| Formula | Symmetry | Case | Functional | Remark | net magnetization [μ_B/atom] |
|---|---|---|---|---|---|
| θ-MnN | I4/mmm | -1.5% uniaxial strain along [110] | GGA-PBEsol | - | 0.00 |
| CuNiO$_2$ | Pmmm | - | HSE | doubtful: it relaxed to a cell whose proportions differ from the given one's by over 8% | 0.25 |
| FeZnSn$_2$O$_6$ | R3 | - | HSE | - | 0.40 |
| CaMn$_2$P$_2$ | P$\bar{3}$m1 | uniaxially strained by +0.75% along [0001] | LDA | - | 0.81 |
| ZrNi$_2$Ag$_3$ | P6/mmm | using the ZrNi$_2$Zn$_3$ cell parameters | r²SCAN+rVV10 | - | 0.00 |
| GdOF | R$\bar{3}$m | - | r²SCANh | - | 2.33 |
| VNiIrPt | Pmmm | - | GGA-PBEsol | - | 0.07 |
| Mn$_2$GeSe$_4$ | Cmmm | using the Mn$_2$SnSe$_4$ cell parameters | r²SCAN+rVV10 | - | 0.00 |